DFT results

| formula | case | method | d_min(C-Ru) [Å] | Bader-analysis charge state of the carbon solute (negative = electrons gained) [e] | Voronoi volume of the C solute [Å³] |
|---|---|---|---|---|---|
| interstitial C at the asymmetric 53° GB in hexagonal close-packed Ru with boundary planes (12 -10 -2 3)/(-4 -6 10 13) | site ranked 3 of 123 from the most stable by a learned potential, 0.77 solute atoms per nm² | r2SCAN | 2.06 | -0.83 | 10.4 |